crystal, space group, case, theory, surface energy [J m⁻²]
V8Mo, I4/mmm, "(100) surface, 8.9 Å film", DFT (PBEsol), 2.8